DFT results

crystal	space group	system	functional	remark	result
amorphous SiO2 with 4.1 OH per nm²	-	reaction O-H* + HfI4 → O-HfI3* + HI at a full inhibitor layer of butylphosphonic acid (bound by BuPO3H2 + OH* → PC4H10O3* + H2O; 3.4 per nm²), less one molecule per cell,, 1.45 nm² cell, gas at 10 Pa	transition-state theory on ωB97M-V//r2SCAN+rVV10	not checked against measurements; an unconfirmed saddle; one patch of a glass that a learned potential made; the separated products may be too high; the slab has a lower form; with estimated vibrations	log10 of the site-normalised net rate (s⁻¹) at 150 °C, parallel reactions not considered -6.0; log10 of the site-normalised net rate (s⁻¹) at 250 °C, parallel reactions not considered -2.3; log10 of the site-normalised net rate (s⁻¹) at 350 °C, parallel reactions not considered 0.1
gas-phase dissociative ionization e⁻ + Si(NEtMe)(OMe)3 → Si(OMe)3 + NEtMe⁺ (rearranged) + 2 e⁻	-	-	PBE0-D3(BJ)//ωB97X-D3(BJ)	not checked against measurements	thermodynamic threshold (T = 0 K) 9.41 eV
H atom loss from gaseous HNO₃ to form NO₃	-	parent molecule: nitric acid	PBE0-D3(BJ)//ωB97X-D3(BJ)	not checked against measurements	bond dissociation energy at 0 K 4.17 eV
polar orthorhombic (Pca21) ZrO2 with Be on 3.12% of the cation sites and compensating vacancies on 1.56% of the O sites	-	stress-free, one quasi-random Zr31BeO63 cell, uniform polarization reversal with the polar and spacer layers swapping roles	PBEsol	not checked against measurements	energy barrier to polarisation reversal, ΔEb 23.7 meV per formula unit; energy of the switched state relative to the initial state, with the dopant sites unchanged -6.3 meV per formula unit; c-axis spontaneous polarization, half the polarization change on switching 47.0 μC cm⁻²
gallium-doped anatase TiO₂ (12 f.u. cell, 3 Ti → Ga, 1 additional Ga inserted interstitially)	-	lowest in energy of the arrangements tried, cell shape and volume relaxed, space group P1	r2SCAN+rVV10	not checked against measurements	smallest lattice constant 3.815 Å; median of the lattice constants a, b and c 3.835 Å; largest unit cell length 9.452 Å; V_cell/Z 34.57 Å3; maximum displacement d_max from ideal sites 0.51 Å
gallium nitride	-	Ru in an interstitial position, in the q = +2 charge state	r²SCAN	-	N Bader charge averaged over 5 atoms located 2.2 Å from the center of the defect -1.57 e; Q_N (Bader, single atom at r = 2.3 Å from the defect centre) -1.55 e; Ga Bader charge averaged over 3 atoms located 2.3 Å from the center of the defect 1.56 e; Ga Bader charge averaged over 3 atoms located 2.7 Å from the center of the defect 1.61 e; Ga Bader charge averaged over 3 atoms located 3.8 Å from the center of the defect 1.62 e
tetragonal (P42/nmc) Hf₀.₅Zr₀.₅O₂ doped with 3.12 at.% Si (cation basis)	-	unstressed, disorder represented by a single Zr₁₆Hf₁₅SiO₆₄ quasirandom cell	r2SCAN+rVV10	-	ECN of O 3.2; mean bond distance of O to its bonded neighbours 2.111 Å
gaseous W(C2H4)(CO)4⁻	-	doublet, anion of: tetracarbonyl(ethylene)tungsten	ωB97X-D3(BJ)	-	ZPE correction 2.327 eV
amorphous form of InGaZnO₄	-	O vacancy (charge +1; the missing O was bonded to 1 In, 1 Ga and 2 Zn; nearest metals Ga at 1.8 Å, Zn at 2.1 Å, Zn at 2.1 Å, In at 2.7 Å and In at 3.2 Å)	r²SCAN	not checked against measurements; a learned potential made the glass; this form is never the stable one in HSE06	root-mean-square width of the entire electron spin resonance spectrum arising from indium, gallium and hydrogen hyperfine interactions 49.7 mT; root-mean-square width of the entire electron spin resonance spectrum arising from indium, gallium and hydrogen hyperfine interactions (neglecting the nucleus that broadens it most) 10.2 mT; unpaired-spin participation ratio relative to the cell size (about 170 atoms) 0.054
gas-phase dissociative electron attachment e⁻ + TaEtCl → TaEt⁻ + Cl	-	-	B2GP-PLYP-D3(BJ)//ωB97X-D3(BJ)	not checked against measurements; a ground state's spin is unsure	thermodynamic threshold (T = 0 K) 4.80 eV
gas-phase dissociative electron attachment e⁻ + CuCp(thf) → Cu(thf) + Cp⁻	-	thf: tetrahydrofuran	PBE0-D3(BJ)//ωB97X-D3(BJ)	not checked against measurements	thermodynamic threshold (T = 0 K) 1.23 eV
initially bare anatase TiO2(101), after adsorbing 5.2 HCl per nm²	-	1.16 nm² cell	RPBE//r2SCAN+rVV10	-	ΔV_vac relative to the unmodified surface, referenced to the bulk-like potential in the slab interior 0.83 eV
silicon	-	substitutional Mn atom, spin state with total moment 4 μB for defect charge -1 and 5 μB for defect charge -2	HISS	this method missed its lab check	charge-state transition level (-/2-) referenced to the VBM 1.15 eV; charge-state transition level (-/2-) under the CBM 0.27 eV
isolated Cr atom on suspended single-layer h-BN containing a hexavacancy (one hexagonal ring removed)	-	-	r2SCAN+rVV10	this method missed its lab check	E_bind at the most favourable binding site, free-atom reference, positive when bound 4.61 eV; energy of the Cr atom at its global minimum site, bulk Cr as reference -0.87 eV; energy at the most stable site relative to an adatom on the pristine sheet -4.36 eV
gaseous BCl2(NSi2H6)	-	name: dichloro(disilylamino)borane	ωB97X-D3(BJ)	-	ZPE correction 1.790 eV
SiHCl₂* → SiHCl* + Cl* on the Si-terminated Mo₃Si(110) surface	-	-	RPBE//rev-vdW-DF2	-	intrinsic activation energy of the surface step, from the adsorbed reactant 0.21 eV
Cu₂O(111) (clean surface)	-	surface O atom (bonded to 3 Cu; level with the surface's top heavy atom; one of 4 alike)	r2SCAN ΔSCF on r2SCAN+rVV10 geometries	its lab check passed, but had no case like this; another termination may be more stable; the surface is metastable, as it has a lower form	EB(O 1s) (E_vac = 0, calibrated to one experimental line) 535.11 eV; ΔEB(O 1s) relative to the substrate line -0.62 eV; initial-state component of the O 1s binding energy shift with respect to the substrate line -0.70 eV; core-hole screening contribution to the O 1s BE shift relative to the substrate signal 0.08 eV
niobium phosphide	I4₁md, #109	free-standing (100) slab, 0.5 nm thick,, 3-atomic-layer-thick film	RPBE on rescaled r2SCAN geometries	functionals differ widely on its moments	g(EF), electronic density of states per atom at the Fermi level 0.868 states/(eV atom)
amorphous gallium-zinc oxide (1:5 Ga:Zn)	-	Zn atom (bonded to 4 O; 2.39 Å from the defect) at interstitial H (charge -1; as a hydroxyl; nearest metals Zn at 2.4 Å, Zn at 2.4 Å, Zn at 2.6 Å, Zn at 2.6 Å and Zn at 2.7 Å)	r²SCAN	not checked against measurements; a learned potential made the glass; metals trap two of the electrons, and in HSE06 such forms are almost never as stable as charge +1; includes a lasting rearrangement of the glass; without the cell's charged background, about 0.2 eV higher per unit of positive charge; with the core hole its sign may differ	initial-state ΔBE(Zn 1s) vs. the Zn mean in the defect-free film 0.17 eV; Zn 1s binding energy shift in the initial-state approximation, relative to the same atom without the defect 0.16 eV
clean tungsten (110) surface	-	reaction [C4H7O]* + Hf(NMe2)4 → NMe2* + [C4H7O]Hf(NMe2)3* (Hf(NMe2)4 = tetrakis(dimethylamido)hafnium) at a full inhibitor layer of butanal (bound by butanal → C4H7O* + ½ H2; 4.0 per nm²), cell footprint 1.48 nm², gas pressure set to 10 Pa	transition-state theory on rev-vdW-DF2//r2SCAN+rVV10	not checked against measurements; from a constrained structure, not a true saddle; with estimated vibrations	log10(k/s⁻¹) from the adsorbed state at 250 °C -29.4
the reaction SiH2OH* → SiHOH* + H* on Si-terminated hexagonal MoSi2(10-11)	-	-	harmonic transition-state theory on r2SCAN+rVV10//rev-vdW-DF2	the same calculation in rev-vdW-DF2 missed its lab check on barriers; no saddle was found on the path	common logarithm of the rate constant of the back reaction in s⁻¹ per site, at 300 °C and unit coverages 8.1
amorphous indium gallium zinc oxide with an atomic ratio of In:Ga:Zn = 4:2:3	-	O atom (neighbours In at 2.07 Å (which has 5 O), In at 2.12 Å (6 O), In at 2.14 Å (6 O)), pristine, quenched model 3	HSE06 ΔSCF on r2SCAN geometries	not checked against measurements; a learned potential made the glass	O 1s XPS binding energy shift vs. the mean over O atoms in the defect-free film -0.75 eV
gaseous Ti(OMe)3	-	name: trimethoxotitanium	r2SCAN-D4//ωB97X-D3(BJ)	not checked against measurements; more diffuse functions might bind the anion more	AEA -0.05 eV; vertical electron detachment energy of the anion 0.03 eV
isolated neutral Mn–Nb diatomic system	-	projectile: Mn, target: Nb at rest, energy: lab frame, scattering: classical, potential: repulsive part, state: lowest found	scalar-relativistic r2SCAN	not checked against measurements	−(1/N)(dE/dx)_n at E = 159 eV 259 eV Å²; −(1/N)(dE/dx)_n at E = 477 eV 515 eV Å²; −(1/N)(dE/dx)_n at E = 1591 eV 996 eV Å²; −(1/N)(dE/dx)_n at E = 4774 eV 1550 eV Å²
a-SiO₂ (1 OH per 6 Si, Si₃₆O₇₅H₆ supercell)	-	reaction Si-O + NH3 → Si-NH2 + H-O of one molecule with one Si-O bond, one bond chosen for product stability, 1.62 Å long, coordination 4 O at the attacked Si and 2 Si at the leaving O, angle at that O 152°	r2SCAN+rVV10	this method missed its lab check on reaction energies; the glass is a bond-switching model	ΔrE relative to the infinitely separated molecule and glass, negative if exoergic -0.39 eV
hydroxylated monoclinic HfO₂(-111) slab with a terminal OH density of 2.3 nm⁻² and a bridging OH density of 2.3 nm⁻²	-	tetrakis(dimethylamido)hafnium adsorbed, cell footprint 1.31 nm², gas pressure set to 10 Pa	transition-state theory on HSE06-D3(BJ)//r2SCAN+rVV10	not checked against measurements	log10(θ) at adsorption-desorption equilibrium for the intact molecule, 250 °C, reactions ignored 0.0
amorphous indium gallium zinc oxide with an atomic ratio of In:Ga:Zn = 2:2:1	-	O atom (bonded to 2 In and 2 Ga; 3.40 Å from the defect) at interstitial H (charge +1; as a hydroxyl; nearest metals Zn at 2.3 Å, Zn at 2.5 Å, In at 2.7 Å, Ga at 2.9 Å and Ga at 3.0 Å)	r²SCAN	such values missed their lab check; a learned potential made the glass; includes a lasting rearrangement of the glass	C_Q (e²qQ/h) of ¹⁷O -2.17 MHz; quadrupole asymmetry parameter η 0.37
aluminum arsenide	-	Zn-on-Al substitution	r²SCAN	-	closest zinc–arsenic distance, charge state 0 2.39 Å; displacement of Zn from the lattice site in charge state 0 0.22 Å
(001)-oriented polar orthorhombic HfO₂ (space group Pca2_1) between short-circuited molybdenum-terminated MoN(0001) electrodes	-	8 cation monolayers, NiAs-structured MoN epitaxially strained to the film, atomically sharp interfaces, single domain, P measured from cubic fluorite, layers counted from the interface P points away from	r2SCAN+rVV10	not checked against measurements; the electrode is strained by up to 5.7%	cation–anion polar displacement along the film normal in cation plane 2 0.29 Å; cation–anion polar displacement along the film normal in cation plane 3 0.31 Å; cation–anion polar displacement along the film normal in cation plane 4 0.31 Å; cation–anion polar displacement along the film normal in cation plane 5 0.31 Å; cation–anion polar displacement along the film normal in cation plane 6 0.32 Å; cation–anion polar displacement along the film normal in cation plane 7 0.32 Å
InAl₇N₈	Cm, #8	Ni-on-Al substitution, chemically ordered alloy, 2a site, 4 N neighbors, mean bond length 1.91 Å, elemental reservoirs	r2SCAN with HSE06 band edges	not checked against measurements	defect formation energy E^f for a mid-gap Fermi level 4.88 eV; most stable charge state with the Fermi level at midgap 0.00 e
zinc-blende aluminum phosphide	F-43m, #216	Na in an interstitial position	r²SCAN	-	Bader charge of the Na atom in charge state +1 0.78 e
TiF₄* + SiH₃* -> TiF₃* + SiH₃F* on Si-terminated C54-TiSi₂ (111)	-	-	RPBE//rev-vdW-DF2	this method puts whole depositions too far uphill	energy of reaction with all species adsorbed separately 0.17 eV